First-principles data

We ran PBEsol+DMFT on rhombohedral HfNb4CN4 [R3m] and found that its largest screened d-shell local moment in the paramagnetic phase is 0.071 μB, its highest instantaneous on-site magnetic moment of the d electrons is 1.637 μB and its mass enhancement m*/m is 1.084.